Relaxed structures from a DFT study of Mn substituting for Ti at the coincidence interface of C54 TiSi2(001) with Si-terminated 3C-SiC(111)

They can include metastable forms and reference structures, such as a clean host or a free molecule. Learned potentials proposed many of the starting structures, and made any amorphous part.

A slab (C28MnSi70Ti20, net moment 3.8 μB), relaxed in r2SCAN with the first 23 atoms held:
119
Lattice="7.1153 4.1324 0 -7.1577 4.1324 0 0 0 36.32" pbc="T T F"
Si 2.013 2.316 14.02
Si -1.06 2.913 13.993
Si 0.956 5.28 13.977
Si -2.12 5.855 14.02
Si -0.066 8.226 14.012
Si -4.133 3.515 14.056
Si 4.022 4.667 14.057
C -3.802 5.279 14.547
C 0.277 1.771 14.618
C -0.731 4.649 14.614
C -2.76 2.281 14.693
C 5.426 3.492 14.686
C 2.333 4.121 14.692
C 1.263 7.054 14.693
Ti -1.344 1.059 16.422
Si 0.933 2.021 16.514
Si -1.376 4.418 16.481
Ti 0.907 5.341 16.52
Si -3.173 2.805 16.6
Si 2.775 3.618 16.587
Si -6.112 3.726 16.58
Si -1.448 6.82 16.588
Ti -3.806 5.271 16.728
Si 2.005 2.319 6.497
Si -1.055 2.909 6.499
Si -4.116 3.5 6.498
Si 4.033 4.681 6.497
Si 0.972 5.271 6.499
Si -2.091 5.861 6.495
Si -0.061 8.222 6.5
C 0.308 1.728 7.106
C -2.754 2.319 7.103
C 5.396 3.499 7.101
C 2.334 4.09 7.103
C -0.728 4.681 7.101
C -3.789 5.272 7.103
C 1.302 7.042 7.105
Si 0.305 1.727 9.002
Si -2.756 2.319 8.999
Si 5.394 3.499 8.996
Si 2.332 4.089 8.999
Si -0.733 4.682 8.997
Si -3.791 5.272 8.999
Si 1.302 7.042 9.002
C -1.395 1.135 9.617
C 3.696 2.911 9.618
C 0.629 3.503 9.613
C -2.432 4.092 9.618
C -5.486 4.681 9.623
C 2.665 5.856 9.621
C -0.397 6.453 9.614
Si -1.398 1.135 11.507
Si 3.695 2.909 11.511
Si 0.625 3.495 11.499
Si -2.438 4.093 11.511
Si -5.484 4.683 11.517
Si 2.671 5.859 11.512
Si -0.405 6.46 11.5
C 1.986 2.336 12.121
C -1.083 2.905 12.113
C -4.13 3.482 12.143
C 0.964 5.272 12.117
C -2.089 5.869 12.121
C -0.07 8.229 12.125
C 4.029 4.672 12.152
Ti -0.23 3.204 18.559
Si -0.166 0.468 18.716
Si -2.61 1.714 18.68
Ti -4.899 3.179 18.683
Ti 4.454 3.221 18.679
Si 2.184 4.675 18.694
Si -0.288 5.942 18.738
Si 2.1 1.778 18.828
Si -2.561 4.632 18.83
Si -0.261 1.815 20.802
Ti -2.6 3.169 20.849
Si -0.192 4.582 20.807
Ti 2.15 3.232 20.854
Si -4.968 4.567 20.864
Si 4.581 4.584 20.863
Si 2.09 5.945 20.86
Si -2.636 5.972 20.866
Ti -0.244 7.337 20.86
Ti 0.971 1.137 22.97
Si -1.365 2.543 22.975
Si 3.365 2.526 22.978
Si -3.818 3.872 22.988
Si 0.92 3.873 22.977
Si 5.689 3.871 22.975
Ti -1.417 5.262 22.97
Ti 3.335 5.275 22.993
Si 0.987 6.663 22.978
Ti -1.407 1.134 25.09
Si -3.763 2.547 25.14
Si 0.992 2.544 25.09
Si -6.2 3.852 25.111
Si -1.464 3.856 25.108
Si 3.318 3.871 25.096
Ti -3.789 5.277 25.113
Ti 0.943 5.271 25.112
Si -1.379 6.665 25.107
Si -0.103 0.6 27.179
Si 2.113 1.808 27.24
Ti 4.514 3.166 27.212
Si 2.147 4.579 27.223
Si -2.593 1.752 27.254
Ti -4.983 3.222 27.332
Ti -0.223 3.195 27.261
Si -2.588 4.593 27.296
Si -0.368 5.835 27.254
Si 0.036 7.439 29.078
Si -4.193 4.969 29.301
Si 2.311 5.771 29.306
Ti -2.515 3.058 29.39
Ti 2.171 3.242 29.384
Si 4.593 4.553 29.376
Si -0.15 1.86 29.497
Mn -1.927 6.01 29.476
Si -0.174 4.262 29.702

A slab (C28MnSi70Ti20, net moment 4.1 μB), relaxed in r2SCAN with the first 23 atoms held:
119
Lattice="7.1153 4.1324 0 -7.1577 4.1324 0 0 0 36.32" pbc="T T F"
Si 2.013 2.316 14.02
Si -1.06 2.913 13.993
Si 0.956 5.28 13.977
Si -2.12 5.855 14.02
Si -0.066 8.226 14.012
Si -4.133 3.515 14.056
Si 4.022 4.667 14.057
C -3.802 5.279 14.547
C 0.277 1.771 14.618
C -0.731 4.649 14.614
C -2.76 2.281 14.693
C 5.426 3.492 14.686
C 2.333 4.121 14.692
C 1.263 7.054 14.693
Ti -1.344 1.059 16.422
Si 0.933 2.021 16.514
Si -1.376 4.418 16.481
Ti 0.907 5.341 16.52
Si -3.173 2.805 16.6
Si 2.775 3.618 16.587
Si -6.112 3.726 16.58
Si -1.448 6.82 16.588
Ti -3.806 5.271 16.728
Si 2.005 2.319 6.497
Si -1.055 2.909 6.499
Si -4.116 3.5 6.497
Si 4.033 4.681 6.497
Si 0.971 5.271 6.498
Si -2.091 5.861 6.495
Si -0.061 8.222 6.499
C 0.308 1.728 7.105
C -2.754 2.319 7.103
C 5.396 3.499 7.1
C 2.334 4.09 7.102
C -0.729 4.681 7.101
C -3.789 5.272 7.102
C 1.302 7.042 7.105
Si 0.305 1.727 9.002
Si -2.756 2.319 8.999
Si 5.393 3.499 8.996
Si 2.332 4.089 8.998
Si -0.733 4.682 8.997
Si -3.791 5.272 8.999
Si 1.302 7.042 9.001
C -1.395 1.135 9.617
C 3.696 2.912 9.618
C 0.629 3.503 9.613
C -2.432 4.092 9.618
C -5.486 4.681 9.623
C 2.664 5.856 9.621
C -0.397 6.453 9.613
Si -1.398 1.135 11.507
Si 3.695 2.909 11.511
Si 0.625 3.494 11.499
Si -2.438 4.093 11.511
Si -5.484 4.683 11.517
Si 2.671 5.859 11.512
Si -0.405 6.46 11.5
C 1.986 2.336 12.121
C -1.083 2.905 12.113
C -4.13 3.482 12.143
C 0.964 5.272 12.117
C -2.089 5.869 12.121
C -0.07 8.229 12.125
C 4.029 4.672 12.152
Ti -0.231 3.202 18.56
Si -0.166 0.464 18.717
Si -2.612 1.711 18.679
Ti -4.9 3.177 18.683
Ti 4.454 3.22 18.679
Si 2.184 4.674 18.695
Si -0.289 5.941 18.739
Si 2.1 1.777 18.829
Si -2.562 4.632 18.83
Si -0.264 1.813 20.803
Ti -2.6 3.166 20.846
Si -0.195 4.581 20.809
Ti 2.147 3.231 20.855
Si -4.971 4.564 20.863
Si 4.581 4.583 20.864
Si 2.089 5.943 20.86
Si -2.638 5.97 20.866
Ti -0.246 7.334 20.864
Ti 0.969 1.136 22.97
Si -1.365 2.54 22.974
Si 3.365 2.525 22.974
Si -3.822 3.865 22.98
Si 0.915 3.87 22.982
Si 5.686 3.868 22.981
Ti -1.419 5.258 22.974
Ti 3.333 5.269 22.992
Si 0.988 6.655 22.983
Ti -1.402 1.127 25.098
Si -3.755 2.543 25.135
Si 0.988 2.541 25.094
Si -6.205 3.846 25.1
Si -1.48 3.853 25.114
Si 3.32 3.867 25.1
Ti -3.795 5.271 25.103
Ti 0.934 5.267 25.129
Si -1.388 6.652 25.126
Si -0.083 0.61 27.18
Si -2.611 1.712 27.249
Si 2.116 1.791 27.24
Ti 4.485 3.147 27.232
Si 2.126 4.539 27.224
Ti -4.974 3.2 27.33
Ti -0.235 3.207 27.27
Si -2.599 4.603 27.277
Si -0.345 5.868 27.278
Si 0.153 7.443 29.087
Mn -2.467 3.027 29.192
Si -4.173 4.872 29.277
Si 2.53 5.717 29.266
Ti 2.188 3.186 29.406
Si -0.212 1.802 29.483
Si 4.69 4.486 29.52
Ti -1.871 5.962 29.473
Si -0.121 4.192 29.789
